Computed values

DFT-HSE06 predicts that WPd2Ag in #123 (+0.75% biaxial strain in the (001) plane) has a calculated Eg of 0.0 eV.
PET-OMat-S (machine-learned potential) predicts that SbBPAs in Pmm2 (remark: without LO-TO splitting) has a top zone-centre optical mode of 789 1/cm.
DFT-r2SCAN predicts that AgScSe2 in #122 has a cell volume per atom of 28 Å^3/atom.
PET-OMat-S (machine-learned potential) gives Hf2ZrTa3Ti6 in #65 an E_form of 0.1 eV per atom.
LAK gives Cu2InBS4 in #82 (remark: doubtful: it includes the strain energy of another functional's geometry) an E_mix (ref. CuInS2 and CuBS2, both I-42d) of 24.72 meV atom⁻¹.
DFT-HSE06 gives Ca2Pd3Si in R-3m a frequency of the lowest Γ-point optical mode (negative values denote imaginary frequencies) of 78.18 1/cm.
DFT-HSE06 predicts that Sc3RuAg2 in #123 has an average DOS within approximately ±0.2 eV of the Fermi level of 0.501 states/eV per atom.
DFT-r2SCAN predicts that Nb2HfC3 in #71 has an average DOS within approximately ±0.2 eV of the Fermi level of 0.292 states/eV per atom, a directionally averaged bare plasma frequency of 6.108 eV and a (ρλ)_avg over directions of 10.32 10⁻¹⁶ Ω m².
DFT (LDA) gives ScIr3 in #221 (on the lattice of TiIr3) an average DOS within approximately ±0.2 eV of the Fermi level of 0.940 states/eV per atom and an average band velocity magnitude at EF of 4.365 10⁵ m/s.
HSE03 predicts that Sc2ZrZnC in #123 has a calculated Eg of 0.0 eV.
DFT-HSE06 gives IrNiSn4 in #123 a cell volume per atom of 21 Å^3/atom.
DFT-HSE06 predicts that Pt2AgIn in #123 has a calculated Eg of 0.0 eV.
MS1 predicts that CsRb2KH4 in P4/mmm has a harmonic mean of the directional hole effective masses of 0.922 m₀.
DFT-HSE06 predicts that Cs3AuI2 in #139 (on the lattice of Rb3AuI2) has a frequency of the lowest Γ-point optical mode (negative values denote imaginary frequencies) of 10.66 1/cm.
PET-OMAD-S (machine-learned potential) predicts that ordered AlAs0.25P0.75 in #156 has a cell volume per atom of 21 Å^3/atom.
EAM (force field) gives Ag2Ni5 in #139 a frequency of the lowest Γ-point optical mode (negative values denote imaginary frequencies) of 65.12 1/cm.